First-principles data

We ran DFT (r2SCAN) on In3ZnSr (space group No. 63) and found that its formation enthalpy is -0.4 eV atom⁻¹. When AlNi3CaB (space group No. 191) is calculated with DFT (r2SCAN), the reflectance at a wavelength of 450 nm is 42 %, the reflectance at a wavelength of 550 nm is 54 %, the reflectance at a wavelength of 633 nm is 57 % and the reflectance at a wavelength of 650 nm is 57 %. We ran DFT (r2SCAN) on YRuPd2B (space group P4/mmm) and found that its formation enthalpy is -0.6 eV atom⁻¹. We ran DFT (r2SCAN) on GaAu (space group No. 63) and found that its volume-normalized absorption cross section of a small nanosphere in water (400–700 nm) is 12 μm²/μm³ and its volume-normalized absorption cross section of a small nanosphere in water (700–1350 nm) is 5.6 μm²/μm³.